DFT results

SrSn2Se3, (010) film, about 11 Å thick (on the ordered crystal's own axes)
functional: HSE06
ionization energy: 4.6 eV

Hf3S4Te2 (P3m1), Nb substituting for Hf (site 2 of 3), 1 in 12
functional: HSE06+D3(BJ)
average DOS within approximately ±0.4 eV of the Fermi level: 0.213 states/eV per atom

Bi1 Sb2 Sc4 (I-42d), neutral H in an interstitial position (Hᵢ), 28-atom supercell
functional: optB88-vdW
average DOS within approximately ±0.4 eV of the Fermi level: 0.915 states/eV per atom

Cu3 Sn1 (P6₃/mmc), W-for-Sn substitution (W_Sn), 25% W-doped
functional: PBEsol
average DOS within approximately ±0.4 eV of the Fermi level: 0.446 states/eV per atom

Al3 As5 B2 (100) surface (Imm2), 5.6 Å thick layer
functional: GAM
E_surf: 0.6 J/m^2

Ag2 Bi1 Sb1 Se4 (Imma), Te-for-Se substitution (Te_Se) (next to 3 Ag, 1 Bi and 2 Sb), 1/16 substitution
functional: PET-OMat-S (machine-learned potential)
energy of substitution: 0.2 eV

Pd2Ni2GeTi (P4mm)
functional: r2SCAN
a-axis lattice constant: 3.614 Å
lattice parameter c: 6.389 Å
ρ: 8.971 g/cc
average distance from each atom to its closest neighbor: 2.440 Å
average nearest-neighbor distance around Pd (CN = 13): 2.869 Å

Li1 Rh1 Sn1 Zr1 (F-43m)
functional: N12
remark: doubtful: it includes the strain energy of another functional's geometry
ΔE_f: -0.8 eV per atom

Hf3 S5 Te1 (P31m), sheet, 1-layer slab
functional: rVV10
conduction band minimum below the vacuum level: 5.0 eV

Ga1 In8 Pt3 (111) surface (Pm-3m), 11.1 Å thick layer
functional: PBEsol
E_surf: 0.8 J/m^2

Ag1 Al6 Cu1 (Fm-3m), Co-for-Cu substitution (Co_Cu), 1/4 substitution
functional: WC
remark: doubtful: it includes the strain energy of another functional's geometry
energy of substitution: -0.4 eV

In3Se2S (C2/m), P substituting for S, 1 in 6
functional: LDA
remark: doubtful: it includes the strain energy of another functional's geometry
energy of substitution: 1.8 eV

InVSe2 (P-6m2), Cd substituting for In, 1 in 9
functional: HSE06
average DOS within approximately ±0.4 eV of the Fermi level: 0.426 states/eV per atom

Ti2GaC MAX phase (P63/mmc), Mn substituting for Ga, 1 in 8
functional: SevenNet-l3i5 (machine-learned potential)
energy of substitution: 1.6 eV

Au6 Pd1 Sn1 (P-6m2), neutral Au-site vacancy (V_Au) (site 2 of 2), 24-atom supercell
functional: r2SCAN
average DOS within approximately ±0.4 eV of the Fermi level: 0.324 states/eV per atom

Cd2 Mg1 S3, (10-10) film, thickness ≈ 10 Å, indexed as {211} in the underlying cubic cell, Hg substituted for the outermost Cd
functional: LDA
calculated direct band gap: 0.472 eV

Au1 Fe3 O1 (Cmcm), S-for-O substitution (S_O), 1/6 substitution
functional: LDA
average DOS within approximately ±0.4 eV of the Fermi level: 0.803 states/eV per atom
spin polarisation near the Fermi level: -52.95 %
total spin magnetic moment of the cell: 52.1 Bohr magnetons
largest local magnetic moment (spin contribution): 2.953 Bohr magnetons

Ti4Ni3Ag5Al4 (P-43m)
functional: SevenNet-0 (machine-learned potential)
average volume per atom: 15 A^3/atom

Sb2 Sn1 Sr2 (P4/mbm)
functional: r2SCAN
a-axis lattice constant: 8.333 Å
lattice parameter c: 4.727 Å
ρ: 5.438 g/cc
average distance from each atom to its closest neighbor: 3.203 Å
shortest interatomic distance: 3.057 Å

As2 Ba4 Cs3 Rb1 Sb2 (I4mm)
functional: r2SCAN
remark: doubtful: two programs disagree under PBEsol
orientationally averaged effective hole mass (harmonic average): 1.212 m₀

As1 Ga1 In2 Sb2 (100) surface (I-4m2), 6.6 Å thick layer
functional: r2SCAN
average distance from each atom to its closest neighbor: 2.668 Å
separation of the film's two opposite outermost atomic planes: 5.078 Å
shortest interatomic distance: 2.641 Å

Al4 Cu1 Ni1 (P-3m1)
functional: EAM (force field)
remark: doubtful: it relaxed to a cell whose proportions differ from the given one's by over 8%
lowest zone-centre optic mode frequency (negative when imaginary): 55.93 cm⁻¹

C1 Si5 (Cmc2₁), O-for-C substitution (O_C), 1/6 substitution
functional: r2SCAN
a-axis lattice constant: 3.507 Å
b: 9.851 Å
lattice parameter c: 12.51 Å
⟨d_NN⟩ (dopant site, 4-fold coordination): 2.409 Å
ΔV_atom/V_atom: 1.007 %

Ir1 O8 Ru3 (Immm)
functional: PBEsol
average volume per atom: 10 A^3/atom